{"formula": "orthorhombic Ta3FeN", "sg": "Cmcm", "xc": "DFT (r2SCAN)", "volume per atom [Å^3/atom]": 13.8}